HfZr2Pd4As4 (space group Pm), +1.5% uniaxial strain along [001] by PBEsol → energy difference ΔE with respect to the unstrained lattice 2.166 meV per atom, uniaxial normal stress (compression negative) 2.642 GPa
Y6ScInN8 (space group P2/m), -1.6% uniaxial strain along [100] by PET-OMat-S (machine-learned potential) → energy difference ΔE with respect to the unstrained lattice 2.989 meV per atom, uniaxial normal stress (compression negative) -4.276 GPa
TiRuBr6 (titanium ruthenium bromide) (space group P-31m, no. 162), (0001)-plane biaxial strain: +1% by rev-vdW-DF2 → energy difference ΔE with respect to the unstrained lattice 0.194 meV per atom, average of the two in-plane principal stresses (tension taken as positive) 0.285 GPa
C1 Si5 (space group P2/m, no. 10), (001) in-plane biaxial strain of -2.25%, no out-of-plane cell relaxation by PET-OMAD-S (machine-learned potential) → energy difference ΔE with respect to the unstrained lattice 13.69 meV per atom, average of the two in-plane principal stresses (tension taken as positive) -6.241 GPa
Mn2Co4AlGe (manganese cobalt aluminum germanide) (space group P4/mmm, no. 123), -1.5% strain applied along the [001] axis by PET-OMat-S (machine-learned potential) → energy difference ΔE with respect to the unstrained lattice 1.583 meV per atom, uniaxial normal stress (compression negative) -2.859 GPa
TaPtSi (tantalum platinum silicide) (space group Pnma, no. 62), (001) in-plane biaxial strain of +1.5%, no out-of-plane cell relaxation by MACE-MPA-0 (machine-learned potential) → energy difference ΔE with respect to the unstrained lattice 11.83 meV per atom, average of the two in-plane principal stresses (tension taken as positive) 7.904 GPa
Fr2PdF5 (francium palladium fluoride) (space group P4/mmm, no. 123), (001)-plane biaxial strain: +0.5% by PET-MAD-S 1.6 (machine-learned potential) → energy difference ΔE with respect to the unstrained lattice 0.152 meV per atom, average of the two in-plane principal stresses (tension taken as positive) 0.227 GPa
Au3InBi intermetallic (space group P3m1, no. 156), (0001) in-plane biaxial strain of +3%, no out-of-plane cell relaxation by r2SCAN (remark: doubtful) → energy difference ΔE with respect to the unstrained lattice 20.88 meV per atom
RuAl2 (space group I4/mmm), +0.5% uniaxial strain along [001] by r2SCAN → energy difference ΔE with respect to the unstrained lattice 0.232 meV per atom, uniaxial normal stress (compression negative) 1.180 GPa
TiNiCu2 intermetallic (space group P2_1/m, no. 11), (001)-plane biaxial strain: -1% by PET-OMAD-S (machine-learned potential) → energy difference ΔE with respect to the unstrained lattice 2.146 meV per atom, average of the two in-plane principal stresses (tension taken as positive) -2.858 GPa
L12 Fe3Ga, +2% axial strain along [110] at fixed cross-section by MACE-MPA-0 (machine-learned potential) → energy difference ΔE with respect to the unstrained lattice 3.442 meV per atom, uniaxial normal stress (compression negative) 4.369 GPa
TaMo3 intermetallic (space group Immm, no. 71), -1% strain applied along the [001] axis by EAM (force field) → energy difference ΔE with respect to the unstrained lattice 1.406 meV per atom, uniaxial normal stress (compression negative) -2.787 GPa
cubic tin dioxide (space group Pa-3, no. 205), under +1.12% shear between [110] and [001] by PBEsol → energy difference ΔE with respect to the unstrained lattice 0.490 meV per atom, stress in shear 1.228 GPa
LiCuAg3Zn4 intermetallic (space group Imm2, no. 44), (010) in-plane biaxial strain of +1.5%, no out-of-plane cell relaxation by PET-OMat-S (machine-learned potential) → energy difference ΔE with respect to the unstrained lattice 3.606 meV per atom, average of the two in-plane principal stresses (tension taken as positive) 2.412 GPa
manganese disulfide (MnS2) (space group P6_3mc, no. 186), (0001)-plane biaxial strain: -2.4% by rev-vdW-DF2 (remark: doubtful) → energy difference ΔE with respect to the unstrained lattice 4.074 meV per atom
HfPtGe (hafnium platinum germanide) (space group Pnma, no. 62), (010)-plane biaxial strain: +0.5% by PBEsol → energy difference ΔE with respect to the unstrained lattice 0.767 meV per atom, average of the two in-plane principal stresses (tension taken as positive) 1.462 GPa